DFT results

According to r2SCAN+D4, SeO3 (Pnna) has a calculated smallest direct gap of 1.528 eV.
According to evGW0@r2SCAN, Al₂In₃As₅ (R3m) (+4.5% strain along [0001], no Poisson relaxation) has a calculated smallest direct gap of 0.594 eV.
According to QSGW, half-Heusler SnRhNb has a calculated smallest direct gap of 1.556 eV.
According to r2SCAN, BeCaSnSiP4 (I-4) has a calculated smallest direct gap of 1.478 eV.